Simulation summary

r²SCAN predicts that Cs12Rb3Au4 [Im-3m] has a bulk modulus B0 of 4 GPa.
r2SCAN+rVV10 predicts that Aurivillius-phase SrBi4Ti4O15 [Cmc2_1] has a computed VBM–CBM gap of 2.97 eV.